DFT results

[r2SCAN+D3(BJ)] Ge3SiC4 (P-6m2), neutral silicon on the germanium site (site 2 of 2), 32-atom cell: average outward displacement of the defect's nearest neighbors = -0.047 Å, max. displacement of host atoms = 0.048 Å
[r2SCAN+SOC] LuIn8As9 (Cm), middle pair (remark: doubtful: it includes the strain energy of another functional's geometry): pair association energy (negative favors association) = -0.022 eV